Calculated properties

Within PBEsol on HSE06 geometries, an O vacancy in theta-Al2O3 (C2/m) (charge -1, spin 1/2, on the O site with 3 Al at a mean 1.79 Å, about Cs symmetry, nucleus: Al with 5 O at 1.89 to 2.07 Å, with the most spin) (remark: the isotropic part lacks core polarization) is found to have an isotropic ²⁷Al hyperfine coupling a of 659 MHz and an axial ²⁷Al hyperfine coupling b (A∥ = a + 2b) of 13.8 MHz.

A Cl dopant on a N site in wurtzite AlN (charge +1, spin 1/2, about Cs symmetry, nucleus: Al with 4 N at 1.85 to 1.92 Å, 4.84 Å from the atom with the most spin) was studied in r²SCAN on HSE06 geometries (remark: the isotropic part lacks core polarization), where its isotropic ²⁷Al hyperfine coupling a equals 24.2 MHz and its axial ²⁷Al hyperfine coupling b (A∥ = a + 2b) equals 1.22 MHz.